Calculated properties

1. C4S6 (space group P21/c), -2% biaxial strain in the (010) plane: TASK (remark: doubtful) average electron effective mass 2.10 m_e
2. chalcopyrite copper gallium telluride, ε_[110] = -0.5%, uniaxial: r²SCAN average electron effective mass 0.07 m_e
3. ZrHf3S6Se2 (space group C2/m): r2SCAN+rVV10 (remark: doubtful) average electron effective mass 0.64 m_e
4. tungsten disulfide (space group P-6m2), P = 1.5 GPa: GFN1-xTB (tight binding) (remark: doubtful: it relaxed to a cell whose proportions differ from the given one's by over 8%) average electron effective mass 0.91 m_e
5. H3CdSI3 (space group P1): HLE16 average electron effective mass 0.44 m_e
6. AlScZn4O7 (space group P63/mmc): DFT-LDA average electron effective mass 0.29 m_e
7. CaInAlF6 (space group P312): r²SCAN average electron effective mass 0.92 m_e
8. ZnMgNa2F6 (space group R3): r²SCAN average electron effective mass 0.65 m_e
9. C6H4N2O (space group P21/c): r2SCAN+D3(BJ) (remark: doubtful) average electron effective mass 4.70 m_e
10. 8H-zinc sulfide, -1.2% (11-20) biaxial strain: GGA-PBEsol average electron effective mass 0.17 m_e; vs measured: unstrained ZnS (phase not stated): electron mass = 0.28 m_e (at Γ)
11. C5FeSe5 (space group C2/c), -1% (100) biaxial strain: rVV10 average electron effective mass 2.49 m_e
12. zirconium trisulfide (space group Cmcm), P = 1.5 GPa: TPSS average electron effective mass 0.73 m_e
13. beta-beryllium oxide, uniaxial ε_[100] = -3%, ε⊥ = 0: HSE average electron effective mass 0.59 m_e
14. LiSb3O4Br2 (space group Amm2): r2SCAN+D4 average electron effective mass 0.58 m_e
15. Sn3Si2GeN8 (space group Cm), P = 2.5 GPa: MVS average electron effective mass 0.31 m_e
16. tin(IV) fluoride (space group C2/c), P = 1 GPa: mBJ average electron effective mass 0.73 m_e
17. CsHI2 (space group I4/mcm), -1.5% uniaxial strain along [100], other dimensions held: DFT-LDA average electron effective mass 0.70 m_e
18. OsO2F4 (space group P61), +1.5% (0001) biaxial strain: TASK (remark: doubtful) average electron effective mass 4.87 m_e
19. AgK5O2Po (space group P4/mmm): AK13 average electron effective mass 1.11 m_e
20. ZnNa2GeTe4 (space group I-4): HSE average electron effective mass 1.09 m_e
21. C7H5BrO2 (space group P21): r2SCAN+D3(BJ) average electron effective mass 4.14 m_e
22. Sc2Si4O11 (space group P-1), ε_[100] = +1.6%, uniaxial: r2SCAN+D3(BJ) (remark: doubtful) average electron effective mass 1.64 m_e
23. GaNa4Br5 (space group C2/m): r²SCAN (remark: doubtful) average electron effective mass 0.75 m_e
24. C10H20MgO12 (space group P-1), P = 1.5 GPa: r²SCAN average electron effective mass 1.98 m_e